Simulation summary

Ta0.476Nb1.524C (P-3m1), random alloy by r²SCAN → mixing enthalpy -0.8 meV/atom, interaction parameter of mixing Ω_mix -0.007 eV per shared site, mass per unit volume 9.45 g/cm3, departure of the cell volume from Vegard's law (positive if larger) 0.0 %
CuGaSSe (No. 122), random substitutional alloy by r²SCAN → mixing enthalpy 8.0 meV/atom, interaction parameter of mixing Ω_mix 0.064 eV per shared site, mass per unit volume 5.04 g/cm3, departure of the cell volume from Vegard's law (positive if larger) -0.1 %
Ti0.7Mn2.3AlC (No. 221), random substitutional alloy by r²SCAN → mixing enthalpy 17.4 meV/atom, interaction parameter of mixing Ω_mix 0.162 eV per shared site, mass per unit volume 5.10 g/cm3, departure of the cell volume from Vegard's law (positive if larger) 0.7 %
Zr0.5Ta0.5C (No. 225), random substitutional alloy by r²SCAN → mixing enthalpy -25.9 meV/atom, interaction parameter of mixing Ω_mix -0.207 eV per shared site, mass per unit volume 10.25 g/cm3, departure of the cell volume from Vegard's law (positive if larger) -0.6 %
(Bi0.9335Ga0.0665)2Te3 (No. 166), random substitutional alloy by r2SCAN+rVV10 → mixing enthalpy 5.0 meV/atom, interaction parameter of mixing Ω_mix 0.200 eV per shared site, mass per unit volume 7.46 g/cm3, departure of the cell volume from Vegard's law (positive if larger) 1.2 %
Ta0.5Y0.5B2 (No. 191), random substitutional alloy by r²SCAN → mixing enthalpy -59.2 meV/atom, interaction parameter of mixing Ω_mix -0.711 eV per shared site, mass per unit volume 8.38 g/cm3, departure of the cell volume from Vegard's law (positive if larger) -2.1 %
Y0.5Ca0.5PtGe2 (No. 71), random substitutional alloy by r²SCAN → mixing enthalpy -2.9 meV/atom, interaction parameter of mixing Ω_mix -0.046 eV per shared site, mass per unit volume 8.62 g/cm3, departure of the cell volume from Vegard's law (positive if larger) 0.0 %
LuNb0.25Ta0.75O4 (C2/c), random alloy by r²SCAN → mixing enthalpy 0.2 meV/atom, interaction parameter of mixing Ω_mix 0.007 eV per shared site, mass per unit volume 9.30 g/cm3, departure of the cell volume from Vegard's law (positive if larger) 0.0 %
Cu2Cd0.75Mn0.25SnS4 (No. 121), random substitutional alloy by r²SCAN → mixing enthalpy 0.9 meV/atom, interaction parameter of mixing Ω_mix 0.039 eV per shared site, mass per unit volume 4.67 g/cm3, departure of the cell volume from Vegard's law (positive if larger) 0.0 %
Ru0.75Co0.25 (No. 194), random substitutional alloy by r²SCAN → mixing enthalpy 110.8 meV/atom, interaction parameter of mixing Ω_mix 0.591 eV per shared site, net spin magnetic moment per atom 0.38 μB/atom, mass per unit volume 11.67 g/cm3, departure of the cell volume from Vegard's law (positive if larger) 1.2 %
Sn0.738S0.262O2 (No. 136), random substitutional alloy by r²SCAN (remark: The cell didn't keep the structure that is given, since its atoms lie 0.29 Å (rms) from their sites, so its values are those of a distorted form; Its mixing energy is beyond any such alloy's, so the calculation probably failed) → mixing enthalpy -163.3 meV/atom, interaction parameter of mixing Ω_mix -2.534 eV per shared site, mass per unit volume 5.71 g/cm3, departure of the cell volume from Vegard's law (positive if larger) 6.9 %
Hg0.5Mn0.5Se (No. 216), random substitutional alloy by r2SCAN+rVV10 → mixing enthalpy 9.8 meV/atom, interaction parameter of mixing Ω_mix 0.079 eV per shared site, net spin magnetic moment per atom 0.00 μB/atom, mass per unit volume 6.43 g/cm3, departure of the cell volume from Vegard's law (positive if larger) 0.0 %
Mo1.5V1.5Ge (No. 223), random substitutional alloy by r²SCAN → mixing enthalpy -66.5 meV/atom, interaction parameter of mixing Ω_mix -0.355 eV per shared site, net spin magnetic moment per atom 0.00 μB/atom, mass per unit volume 8.62 g/cm3, departure of the cell volume from Vegard's law (positive if larger) -0.1 %
Sc0.65In0.35NbO4 (No. 13), random substitutional alloy by r²SCAN → mixing enthalpy 2.3 meV/atom, interaction parameter of mixing Ω_mix 0.060 eV per shared site, mass per unit volume 5.31 g/cm3, departure of the cell volume from Vegard's law (positive if larger) 0.0 %
SrGa1.5Al2.5O7 (No. 15), random substitutional alloy by r²SCAN → mixing enthalpy 2.8 meV/atom, interaction parameter of mixing Ω_mix 0.036 eV per shared site, mass per unit volume 3.81 g/cm3, departure of the cell volume from Vegard's law (positive if larger) 0.0 %
Ca0.492Mg0.508O (Fm-3m), random alloy by r²SCAN → mixing enthalpy 108.0 meV/atom, interaction parameter of mixing Ω_mix 0.864 eV per shared site, mass per unit volume 3.44 g/cm3, departure of the cell volume from Vegard's law (positive if larger) 2.1 %
Ti1.25Sc3.75Ge3 (No. 193), random substitutional alloy by r²SCAN → mixing enthalpy 48.4 meV/atom, interaction parameter of mixing Ω_mix 0.413 eV per shared site, mass per unit volume 4.87 g/cm3, departure of the cell volume from Vegard's law (positive if larger) -0.2 %
Hf0.5Y0.5IrGe (No. 62), random substitutional alloy by r²SCAN → mixing enthalpy 20.8 meV/atom, interaction parameter of mixing Ω_mix 0.250 eV per shared site, mass per unit volume 12.59 g/cm3, departure of the cell volume from Vegard's law (positive if larger) 0.0 %
Zn0.943Sn0.057Se (No. 216), random substitutional alloy by r²SCAN → mixing enthalpy 18.6 meV/atom, interaction parameter of mixing Ω_mix 0.689 eV per shared site, mass per unit volume 5.26 g/cm3, departure of the cell volume from Vegard's law (positive if larger) -0.9 %
CuAlTe1.25Se0.75 (I-42d), random alloy by r2SCAN+rVV10 → mixing enthalpy 19.7 meV/atom, interaction parameter of mixing Ω_mix 0.168 eV per shared site, mass per unit volume 5.17 g/cm3, departure of the cell volume from Vegard's law (positive if larger) 0.0 %
CdZnSe (Cd content 50%) (No. 186), random substitutional alloy by r2SCAN+rVV10 → mixing enthalpy 11.8 meV/atom, interaction parameter of mixing Ω_mix 0.094 eV per shared site, mass per unit volume 5.52 g/cm3, departure of the cell volume from Vegard's law (positive if larger) -0.3 %
Pb0.875Ni0.125S (No. 225), random substitutional alloy by r2SCAN+rVV10 → mixing enthalpy 68.5 meV/atom, interaction parameter of mixing Ω_mix 1.252 eV per shared site, net spin magnetic moment per atom 0.00 μB/atom, mass per unit volume 7.21 g/cm3, departure of the cell volume from Vegard's law (positive if larger) 4.2 %
Ru0.75Mn0.25Si (P213), random alloy by r²SCAN → mixing enthalpy 0.8 meV/atom, interaction parameter of mixing Ω_mix 0.009 eV per shared site, net spin magnetic moment per atom 0.34 μB/atom, mass per unit volume 7.60 g/cm3, departure of the cell volume from Vegard's law (positive if larger) 1.1 %
(Ni0.125Mg0.875)2GeO4 (No. 227), random substitutional alloy by r2SCAN+U → mixing enthalpy -2.8 meV/atom, interaction parameter of mixing Ω_mix -0.089 eV per shared site, mass per unit volume 4.59 g/cm3, departure of the cell volume from Vegard's law (positive if larger) 0.0 %
Sr4Hf1.857Ti1.143O10 (No. 139), random substitutional alloy by r²SCAN → mixing enthalpy 0.8 meV/atom, interaction parameter of mixing Ω_mix 0.020 eV per shared site, mass per unit volume 6.39 g/cm3, departure of the cell volume from Vegard's law (positive if larger) -0.3 %
Ni0.875Zn0.125WO4 (No. 13), random substitutional alloy by r2SCAN+U → mixing enthalpy 0.2 meV/atom, interaction parameter of mixing Ω_mix 0.013 eV per shared site, net spin magnetic moment per atom 0.00 μB/atom, mass per unit volume 7.92 g/cm3, departure of the cell volume from Vegard's law (positive if larger) -0.1 %
Cu2HgSnTe3.6S0.4 (I-42m), random alloy by r2SCAN+rVV10 → mixing enthalpy 10.4 meV/atom, interaction parameter of mixing Ω_mix 0.232 eV per shared site, mass per unit volume 6.63 g/cm3, departure of the cell volume from Vegard's law (positive if larger) -0.1 %
Ag1.125Cu1.875PS4 (Pmn21), random alloy by r²SCAN → mixing enthalpy 20.2 meV/atom, interaction parameter of mixing Ω_mix 0.230 eV per shared site, mass per unit volume 4.45 g/cm3, departure of the cell volume from Vegard's law (positive if larger) -0.2 %
Mg0.875Cu0.125O (No. 225), random substitutional alloy by r²SCAN → mixing enthalpy 10.0 meV/atom, interaction parameter of mixing Ω_mix 0.183 eV per shared site, net spin magnetic moment per atom 0.00 μB/atom, mass per unit volume 4.03 g/cm3, departure of the cell volume from Vegard's law (positive if larger) 0.3 %
Ru0.5Fe0.5Al6 (No. 63), random substitutional alloy by r²SCAN → mixing enthalpy 1.9 meV/atom, interaction parameter of mixing Ω_mix 0.054 eV per shared site, mass per unit volume 3.78 g/cm3, departure of the cell volume from Vegard's law (positive if larger) 0.1 %
LaY0.75In0.25O3 (No. 62), random substitutional alloy by r²SCAN → mixing enthalpy 3.3 meV/atom, interaction parameter of mixing Ω_mix 0.088 eV per shared site, mass per unit volume 6.26 g/cm3, departure of the cell volume from Vegard's law (positive if larger) 0.0 %
TaNb (Nb content 75%) (No. 229), random substitutional alloy by r²SCAN → mixing enthalpy -2.1 meV/atom, interaction parameter of mixing Ω_mix -0.011 eV per shared site, mass per unit volume 10.58 g/cm3, departure of the cell volume from Vegard's law (positive if larger) 0.1 %